Simulation summary

r²SCAN+SOC gives CdPt5 [C2/m] an electronic density of states near the Fermi level (within about 0.2 eV) of 0.962 states/eV per atom.
DFT-PBEsol gives Ti2Se [P63/mmc] (on the lattice of Zr2Se) an electronic density of states near the Fermi level (within about 0.2 eV) of 0.921 states/eV per atom.
BEEF-vdW predicts that PdAgO2 [Pmmm] (-2% biaxial strain in the (001) plane) has an electronic density of states near the Fermi level (within about 0.2 eV) of 0.528 states/eV per atom, an average Fermi velocity of 2.897 10⁵ m/s, a strain energy of 5.076 meV atom⁻¹ and a ⟨σ_∥⟩ (tension positive) of -2.615 GPa.
DFT-PBEsol predicts that Ta4CO [C2/m] (on the lattice of Ta4CN) has an electronic density of states near the Fermi level (within about 0.2 eV) of 0.447 states/eV per atom.
TPSS gives Mg3HfPd4 [P4/mmm] an electronic density of states near the Fermi level (within about 0.2 eV) of 0.507 states/eV per atom.
DFT (LDA) predicts that AsCsNa2 [R3m] (lattice parameters set to CsNa2P values) has an electronic density of states near the Fermi level (within about 0.2 eV) of 0.221 states/eV per atom and an average Fermi velocity of 1.364 10⁵ m/s.
WC gives CN3Ti3W [P4/mmm] an electronic density of states near the Fermi level (within about 0.2 eV) of 0.440 states/eV per atom.
DFT-r2SCAN predicts that anti-CdCl2-type diyttrium carbide has an electronic density of states near the Fermi level (within about 0.2 eV) of 0.760 states/eV per atom and an average Fermi velocity of 2.258 10⁵ m/s.
DFT-HSE06 gives GaN4Sb3 [P3m1] an electronic density of states near the Fermi level (within about 0.2 eV) of 0.256 states/eV per atom.
DFT-HSE06 gives Ge2In2La [P-3m1] an electronic density of states near the Fermi level (within about 0.2 eV) of 0.314 states/eV per atom.
DFT-r2SCAN gives Mo6NbTa [P4/mmm] ((100) in-plane biaxial strain of +2%, no out-of-plane cell relaxation) an electronic density of states near the Fermi level (within about 0.2 eV) of 0.478 states/eV per atom, a strain energy of 21.83 meV atom⁻¹ and a ⟨σ_∥⟩ (tension positive) of 10.38 GPa.
mBEEF predicts that AgAu2Mg2ZnZr2 [P-4m2] has an electronic density of states near the Fermi level (within about 0.2 eV) of 0.273 states/eV per atom.
DFT (LDA) gives BIn4Sb5 [Imm2] (ε_biax = +0.5% in the (001) plane) an electronic density of states near the Fermi level (within about 0.2 eV) of 0.050 states/eV per atom.
TASK predicts that Al2In2N3P [P3m1] has an electronic density of states near the Fermi level (within about 0.2 eV) of 0.036 states/eV per atom.
MS1 gives AgNi3Ru2 [P4/mmm] an electronic density of states near the Fermi level (within about 0.2 eV) of 1.040 states/eV per atom.
HSE12 gives FeCoAl2 [Fm-3m] an electronic density of states near the Fermi level (within about 0.2 eV) of 0.225 states/eV per atom and an average Fermi velocity of 8.456 10⁵ m/s.